First-principles data

Formula  Space group  System  Method  Result
hexagonal HfWRuC  P-6m2  Re replacing W (Re_W), 1 out of 8  r²SCAN  density of states N(E) averaged over approximately EF ± 0.4 eV 0.511 states/eV per atom
tetragonal La8Rh5Ag  I-4  Ir replacing Rh (Ir_Rh) (site 2 of 2), 1 out of 10  r²SCAN  density of states N(E) averaged over approximately EF ± 0.4 eV 0.602 states/eV per atom
rhombohedral MgYAu4Al2  R-3m  -  SCAN+rVV10  density of states N(E) averaged over approximately EF ± 0.4 eV 0.359 states/eV per atom
orthorhombic Sr2TaNb4CO8  Imma  near configuration  HSE  density of states N(E) averaged over approximately EF ± 0.4 eV 0.158 states/eV per atom
tetragonal La2Ni3P4  P-4m2  Mn replacing Ni (Mn_Ni) (site 3 of 3), 1 out of 12  AM05  density of states N(E) averaged over approximately EF ± 0.4 eV 0.448 states/eV per atom; spin polarisation in the vicinity of the Fermi level -8.78 %; net spin magnetization integrated over the cell 3.318 Bohr magnetons; largest local magnetic moment (spin contribution) 2.964 Bohr magnetons
monoclinic V3WRh8  C2/m  -  SOGGA11  density of states N(E) averaged over approximately EF ± 0.4 eV 1.059 states/eV per atom
Sr2Cu2CoO2Se2  I4/mmm  Mn substituting for Cu, 1 in 8  EV93  density of states N(E) averaged over approximately EF ± 0.4 eV 0.301 states/eV per atom; spin polarisation in the vicinity of the Fermi level -77.13 %; net spin magnetization integrated over the cell 12.9 Bohr magnetons; largest local magnetic moment (spin contribution) 3.931 Bohr magnetons
BaIrP  P213  neutral Ba vacancy, 48-atom cell  r²SCAN  density of states N(E) averaged over approximately EF ± 0.4 eV 0.371 states/eV per atom